NbMoCo₈Al₂ in P3m1 by hybrid DFT (HSE06) (remark: doubtful) => volume 13 Å³/atom
Au₂CuSn₄ in R-3m by HSE03+SOC => volume 23 Å³/atom
inverse Heusler Fe₂CoSi, +1% (001) biaxial strain by GAM => volume 11 Å³/atom
Ga₄NPAs₂ in I-42m by GFN1-xTB (tight binding) => volume 20 Å³/atom